Benchmark for CaGa4 (I4/mmm)

Lattice constant c. Calculations give 10.62 Å with DFT-r2SCAN and 10.83 Å with DFT-PBE. Measurements give 10.65 Å (BaAl4 type).

Lattice constant a. Calculations give 4.322 Å with DFT-r2SCAN and 4.4 Å with DFT-PBE. In the lab it is 4.365 Å (BaAl4 type).